First-principles data

Formula, Symmetry, System, Method, Result
Y₃CuZn₂(1 0 1), P4/mmm, 13.2 Å thick film, PET-OMAD-S (machine-learned potential), surface energy γ 1.24 J m-2
IrCo2Cu2Al5, C2/m, "Si substituting for Al (next to 3 Al, 3 Co, 3 Cu and 2 Ir), 1 in 15", DFT-PBEsol, ΔE_sub -0.23 eV
Ba₂Si₃O₈(1 0 0), P2₁/c, 12.4 Å thick film, DFT-PBEsol, IP 5.52 eV
Zr3CoGe2, Pnma, "(001) surface, 10.4 Å film", HSEsol, electron work function 4.15 eV